First-principles data

| Crystal | Symmetry | System | Functional | Remark | Result |
|---|---|---|---|---|---|
| Al₄P₃Sb | #160 | +2.4% [0001] uniaxial strain, lateral dimensions fixed | DFT-r2SCAN | - | mean nearest-neighbour distance 2.430 Å; minimum distance from Sb to its nearest neighbors 2.574 Å; maximum first-shell bond length around antimony 2.700 Å |
| Co₂CuAl | #225 | same cell size and shape as Rh₂CuAl | DFT-r2SCAN | - | mean nearest-neighbour distance 2.563 Å; average nearest-neighbor distance at the 8-coordinate Co site 2.563 Å |
| ZrPt₂ | #71 | same cell size and shape as NbPt₂ | DFT-r2SCAN | - | mean nearest-neighbour distance 2.807 Å; average nearest-neighbor distance at the 12-coordinate Zr site 2.819 Å |
| HfRu₂Ge | #123 | same cell size and shape as TiRu₂Ge | DFT-r2SCAN | - | mean nearest-neighbour distance 2.621 Å; average nearest-neighbor distance at the 8-coordinate Hf site 2.621 Å |
| Zr2AlC | P63/mmc | on the lattice of Nb2AlC | DFT-r2SCAN | - | mean nearest-neighbour distance 2.361 Å; average nearest-neighbor distance at the 3-coordinate Zr site 2.200 Å |
| MoAgNi₂ | #119 | same cell size and shape as MoRuNi₂ | DFT-r2SCAN | - | mean nearest-neighbour distance 2.602 Å; average nearest-neighbor distance at the 12-coordinate Ag site 2.605 Å |
| BePbSb₂ | #122 | +2% (100) biaxial strain, out-of-plane dimension fixed | DFT-r2SCAN | - | mean nearest-neighbour distance 2.614 Å; minimum distance from Sb to its nearest neighbors 2.502 Å; maximum first-shell bond length around antimony 2.504 Å |
| PtCuPSe2 | Cmc21 | on the lattice of PtCuPS2 | DFT-r2SCAN | - | mean nearest-neighbour distance 2.260 Å; average nearest-neighbor distance at the 4-coordinate Se site 2.339 Å |
| AcScSeO₆ | #149 | same cell size and shape as AcScTeO₆ | DFT-r2SCAN | - | mean nearest-neighbour distance 1.951 Å; average nearest-neighbor distance at the 6-coordinate Se site 1.832 Å |
| Mg₂Si | #225 | under +4.5% shear between [001] and [110] | DFT-r2SCAN | - | mean nearest-neighbour distance 2.693 Å; minimum distance from Si to its nearest neighbors 2.693 Å; maximum first-shell bond length around silicon 2.791 Å |
| FrKF₂ | #166 | -3.6% (0001) biaxial strain, out-of-plane dimension fixed | DFT-r2SCAN | - | mean nearest-neighbour distance 2.738 Å; minimum distance from Fr to its nearest neighbors 2.969 Å; maximum first-shell bond length around francium 2.969 Å |
| Mg₂TiO₄ | #164 | under +3% shear between [1-100] and [0001] | DFT-r2SCAN | - | mean nearest-neighbour distance 1.884 Å; minimum distance from Mg to its nearest neighbors 1.986 Å; maximum first-shell bond length around magnesium 2.249 Å |
| In₃GaP₃As | #8 | same cell size and shape as In₃GaP₃Sb | DFT-r2SCAN | - | mean nearest-neighbour distance 2.526 Å; average nearest-neighbor distance at the 4-coordinate As site 2.642 Å |
| In3BN3P | P3m1 | +2% biaxial strain in the (11-20) plane, other dimensions held | DFT-r2SCAN | - | mean nearest-neighbour distance 2.013 Å; minimum distance from In to its nearest neighbors 2.168 Å; maximum first-shell bond length around indium 2.181 Å |
| In₅AlP₄Sb₂ | #156 | +1.5% [1-100] uniaxial strain, lateral dimensions fixed | DFT-r2SCAN | - | mean nearest-neighbour distance 2.578 Å; minimum distance from Al to its nearest neighbors 2.367 Å; maximum first-shell bond length around aluminum 2.582 Å |
| MgVFe4 | F-43m | on the lattice of MgTiFe4 | DFT-r2SCAN | doubtful | mean nearest-neighbour distance 2.565 Å; average nearest-neighbor distance at the 16-coordinate V site 2.889 Å |
| AgCdBi | #12 | same cell size and shape as AgZnBi | DFT-r2SCAN | - | mean nearest-neighbour distance 2.797 Å; average nearest-neighbor distance at the 8-coordinate Cd site 2.891 Å |
| TlIrTe₂ | #164 | same cell size and shape as KIrTe₂ | DFT-r2SCAN | - | mean nearest-neighbour distance 2.900 Å; average nearest-neighbor distance at the 14-coordinate Tl site 3.812 Å |
| GaAl2As3 | C222 | on the lattice of GaAl2P3 | DFT-r2SCAN | - | mean nearest-neighbour distance 2.368 Å; average nearest-neighbor distance at the 4-coordinate As site 2.369 Å |
| SrCa₂Cu | #99 | same cell size and shape as SrCa₂Au | DFT-r2SCAN | - | mean nearest-neighbour distance 3.335 Å; average nearest-neighbor distance at the 8-coordinate Cu site 3.209 Å |
| Nb₂Fe | #164 | same cell size and shape as Nb₂Ru | DFT-r2SCAN | - | mean nearest-neighbour distance 2.728 Å; average nearest-neighbor distance at the 8-coordinate Fe site 2.765 Å |
| Ni2CuGa | P4/mmm | +6.75% shear strain between [110] and [001] | DFT-r2SCAN | - | mean nearest-neighbour distance 2.429 Å; minimum distance from Ga to its nearest neighbors 2.429 Å; maximum first-shell bond length around gallium 2.595 Å |
| CoCuAl₄ | #166 | same cell size and shape as PtCuAl₄ | DFT-r2SCAN | - | mean nearest-neighbour distance 2.471 Å; average nearest-neighbor distance at the 8-coordinate Co site 2.471 Å |
| Pb₂AlNbO₆ | #225 | same cell size and shape as Ba₂AlNbO₆ | DFT-HSE06 | - | mean nearest-neighbour distance 2.142 Å; average nearest-neighbor distance at the 12-coordinate Pb site 2.811 Å |
| Cs₂MgH₄ | #139 | +2.4% (100) biaxial strain, out-of-plane dimension fixed | DFT-r2SCAN | - | mean nearest-neighbour distance 2.329 Å; minimum distance from Mg to its nearest neighbors 1.946 Å; maximum first-shell bond length around magnesium 2.198 Å |
| Cr₂SiMoC₄ | #156 | same cell size and shape as Ti₂SiMoC₄ | DFT-r2SCAN | - | mean nearest-neighbour distance 1.985 Å; average nearest-neighbor distance at the 4-coordinate Cr site 2.007 Å |
| Zr₂Zn₂GaSn | #187 | same cell size and shape as Zr₂Zn₂GaAl | DFT-r2SCAN | - | mean nearest-neighbour distance 2.631 Å; average nearest-neighbor distance at the 3-coordinate Sn site 2.479 Å |
| Ti₃S₂Se₃Te | #156 | under +1.8% shear between [11-20] and [1-100] | r2SCAN+rVV10 | - | mean nearest-neighbour distance 2.507 Å; minimum distance from Ti to its nearest neighbors 2.418 Å; maximum first-shell bond length around titanium 2.779 Å |
| fluorite-type LaH₂ | - | +3% (110) biaxial strain, out-of-plane dimension fixed | DFT-r2SCAN | - | mean nearest-neighbour distance 2.491 Å; minimum distance from La to its nearest neighbors 2.491 Å; maximum first-shell bond length around lanthanum 2.515 Å |
| CaMgAu₂Sn | #119 | same cell size and shape as SrMgAu₂Sn | DFT-r2SCAN | - | mean nearest-neighbour distance 2.888 Å; average nearest-neighbor distance at the 16-coordinate Ca site 3.599 Å |
| EuB₂ | #139 | same cell size and shape as EuC₂ | DFT-PBEsol | - | mean nearest-neighbour distance 1.844 Å; first-shell ⟨d⟩ at the B site 1.551 Å |
| Ag2PtF6 | R-3 | +2.25% shear strain between [1-100] and [0001] | DFT-r2SCAN | - | mean nearest-neighbour distance 2.054 Å; minimum distance from Ag to its nearest neighbors 2.429 Å; maximum first-shell bond length around silver 2.646 Å |